Within DFT (PBE), Ge3Si13 [Cm, #8] (+1.6% equibiaxial strain in (001), other strain components zero) is found to have an electron effective mass of 0.28 m_e.
AlNi2Ti [Fm-3m, #225] was studied in DFT (PBEsol), where its density of states within about 0.2 eV of the Fermi level equals 0.851 states/eV per atom, its mean Fermi velocity equals 3.078 10⁵ m/s, its Drude plasma energy (mean over directions) equals 4.256 eV and its resistivity times mean free path, ρλ (mean over directions) equals 8.899 10⁻¹⁶ Ω m².
BaCaO2 [P4/mmm] (on the lattice of BaSrO2) was studied in MACE-MPA-0 (machine-learned potential) (remark: without LO-TO splitting), where its highest zone-center phonon equals 305 cm-1.
InV4C3 [P6_3/mmc, #194] was studied in MACE-MPA-0 (machine-learned potential), where its volume equals 11.0 Å³/atom.
BaSr2Co3O6 [P6322] was studied in PBE+U, where its largest spin moment on one atom equals 2.510 μB.
potassium bifluoride [I4/mcm, #140] (-1.2% equibiaxial strain in (110)) was studied in DFT-LDA, where its lowest optical phonon at the zone centre (negative if imaginary) equals 100.5 cm⁻¹, its mean electronic relative permittivity equals 2.040 and its long-wavelength refractive index (mean over directions) equals 1.428. In the lab, unstrained KHF2 (I4/mcm) shows a refractive index of 1.342 (single crystal, at 589 nm, along c).
Within DFT (r2SCAN), GaPdLiF6 [P-31c, #163] is found to have a volume of 11.3 Å³/atom.
Within DFT (r2SCAN), Hf2ZrTaSe8 [P2/m] (+0.5% uniaxial strain along [010]) (remark: doubtful) is found to have a density of states within about 0.4 eV of the Fermi level of 0.243 states/eV per atom.
NbTaLiNaO6 [C2, #5] (+2% equibiaxial strain in (100)) was studied in GLLB-SC, where its calculated smallest direct gap equals 6.419 eV.
CuSnO2 [P4mm] was studied in rev-vdW-DF2, where its density of states within about 0.2 eV of the Fermi level equals 0.435 states/eV per atom and its mean Fermi velocity equals 3.294 10⁵ m/s.
Within DFT (r2SCAN), AlCaLiAs2 [Pmmm, #47] (remark: doubtful: it includes the strain energy of another functional's geometry) is found to have a formation energy of -0.32 eV/atom.
HgSbNI2 [Amm2, #38] was studied in DFT (r2SCAN), where its electron effective mass equals 1.01 m_e.
Within DFT (PBEsol), a 2D form of Ga4TeSeS2 (remark: doubtful) is found to have an ionization potential of 5.23 eV.
Mo3VN4 [P-3m1, #164] (+2% equibiaxial strain in (0001), other strain components zero) was studied in DFT (PBEsol), where its density of states within about 0.2 eV of the Fermi level equals 0.445 states/eV per atom, its energy relative to the unstrained cell equals 18.50 meV/atom and its mean in-plane stress, positive in tension equals 15.23 GPa.
RuBiO3 [R3c, #161] (+6.75% shear deformation between [0001] and [1-100]) was studied in LAK, where its density of states within about 0.2 eV of the Fermi level equals 0.625 states/eV per atom.
GaIn7As6Sb2 [Pm, #6] was studied in DFT (PBEsol), where its volume equals 29.0 Å³/atom.
Sn2S3Se [Pmc2_1, #26] (-1.2% uniaxial strain parallel to [010]) was studied in PBE+D3(BJ), where its calculated smallest direct gap equals 0.814 eV.
Zn3CdMgS5 [R3m, #160] was studied in MACE-MPA-0+D3(BJ) (machine-learned potential), where its volume equals 21.1 Å³/atom.
Within DFT (PBEsol), cadmium gallate [Cc, #9] is found to have a formation energy of -1.62 eV/atom. Experiment gives CdGa2O4 (Fd-3m) a formation enthalpy of -1355 kJ/mol (298 K).
A-type lanthanum oxide was studied in DFT (r2SCAN) (remark: doubtful: it includes the strain energy of another functional's geometry), where its formation energy equals -3.76 eV/atom. As measured, La2O3 (P-3m1) has a formation enthalpy of -1793.7 kJ/mol (A-type hexagonal).
Sc2AlN3 [R3] was studied in DFT-LDA (remark: doubtful: it includes the strain energy of another functional's geometry), where its formation energy equals -2.12 eV/atom.
Ti2ZrPb3O9 [Pmm2, #25] (+3% equibiaxial strain in (100)) was studied in DFT-LDA, where its hole mass (harmonic mean over directions) equals 0.488 m_e, its energy relative to the unstrained cell equals 12.74 meV/atom and its mean in-plane stress, positive in tension equals 5.152 GPa.
Within DFT (PBEsol), PdPtCs4C4 [P-3m1, #164] is found to have a volume of 28.3 Å³/atom.
Al3P2As [Imm2] was studied in GFN1-xTB (tight binding), where its bulk modulus equals 69 GPa.
Within DFT (PBE), WTiO4 [Cmmm] (+1.5% uniaxial strain along [100]) is found to have a longest distance from W to its first shell of neighbours of 2.032 Å and a mean transverse strain of -0.289 %.
GeC5 [P3m1, #156] (-1.2% equibiaxial strain in (0001)) was studied in DFT-LDA, where its hole mass (harmonic mean over directions) equals 0.479 m_e, its energy relative to the unstrained cell equals 5.305 meV/atom and its mean in-plane stress, positive in tension equals -9.802 GPa.
Within PET-MAD-S 1.6 (machine-learned potential), Al6Cu3IrRu4 [Amm2, #38] is found to have a volume of 13.1 Å³/atom.
TaNb2VO8 [P2/m, #10] was studied in DFT (PBE), where its calculated band gap equals 0.00 eV.
Within DFT (PBE), a 2D form of Sc2Ge2Se5 (biaxial in-plane strain ε = +1%) is found to have an electron effective mass of 0.17 m_e.
VTaCN [P3m1, #156] was studied in DFT (PBEsol), where its lattice constant a equals 2.887 Å, its lattice constant c equals 5.488 Å, its density equals 10.81 g/cm³, its mean distance to the nearest neighbour equals 2.130 Å, its shortest distance from N to its first shell of neighbours equals 2.125 Å and its longest distance from N to its first shell of neighbours equals 2.204 Å.
LiYOS [P3m1, #156] was studied in DFT (PBE), where its elastic Debye temperature equals 362.1 K.
Ge3SeTe2 [C2/m, #12] (under 1 GPa) was studied in DFT (PBEsol) (remark: doubtful: the gap is so narrow that the bands may be crossed or inverted), where its calculated smallest direct gap equals 0.105 eV.